Calculated properties

When a Zn atom (neighbours O at 1.93, 1.95 and 2.07 Å; H at 1.77 Å; nearest metal Zn at 2.96 Å; 1.77 Å from the defect) at an O vacancy holding one H (charge +1; as H on metal; the missing O was bonded to 3 In and 1 Zn; nearest metals Zn at 2.0 Å, In at 2.1 Å, In at 2.2 Å, In at 2.7 Å and Zn at 2.8 Å) in amorphous In-Zn oxide (In:Zn = 1:3) is calculated with HSE06 on r²SCAN geometries (remark: such values missed their lab check; a learned potential made the glass), the ⁶⁷Zn quadrupolar coupling constant C_Q is 24.9 MHz and the EFG tensor asymmetry is 0.69.